cubic BN, antisite B on the N sublattice, charge -1, spin 1/2, about C3v symmetry, nucleus: B with 4 N at 1.56 to 1.57 Å, 4.02 Å from the atom with the most spin, mean of 3 alike
functional: PBEsol on HSE06 geometries
¹¹B Fermi contact term A_iso: 9.17 MHz
A_dip(¹¹B) (A∥ = A_iso + 2A_dip): 1.62 MHz
e²qQ/h for ¹¹B: -0.09 MHz
atomic spin population (Voronoi partitioning): 0.012 electrons